We ran r²SCAN on r²SCAN+rVV10 geometries on a surface Zr atom (bonded to 6 O, and to Cl of the adsorbate; 1.5 Å below the adsorbate-free surface's top heavy atom; one of 2 alike) beside intact adsorbed AlCl3 on surface-hydroxylated m-ZrO<sub>2</sub>(-111) (4.5 OH_br/nm²) (adsorbed at a surface density of 0.75 × 10¹⁴ per cm²) (remark: a bond of the surface opens) and found that its Bader charge of Zr (ground state) is 2.64 e, its Bader charge of Zr (with the core hole, counting its charge) is 2.68 e and its range of the initial-state Zr 3d5/2 shifts over the like atoms (highest less lowest) is 0.22 eV. We ran RPBE//rev-vdW-DF2 on the reaction Co(Me-amd)2(g) + 2 SiH2I2(g) → CoSi2(s) + 2 C2H2(g) + 4 HCN(g) + 7 H2(g) + 2 I2(g) (Me-amd: N,N'-dimethylacetamidinate) (remark: this method missed its lab check, putting depositions too far uphill) and found that its electronic reaction energy is 10.97 eV, its reaction free energy with each gas at 1 bar (200 °C) is 1.86 eV, its reaction free energy with each gas at 1 bar (300 °C) is 0.30 eV and its reaction free energy with each gas at 1 bar (400 °C) is -1.27 eV.